Calculated properties

Formula, Case, Method, Remark, Shortest distance from the molecule's H to the surface's Zr [Å], Net Bader charge of the adsorbed molecule [e]
"hydroxylated monoclinic ZrO2(-111), with 4.5 bridging OH per nm², carrying the product of O-H* + RuCp2 → O-Ru(C5H5)* + CpH", "H2 adsorbed, 1.33 nm² cell", r²SCAN+rVV10, the precursor's own reaction is doubtful, 2.83, 0.00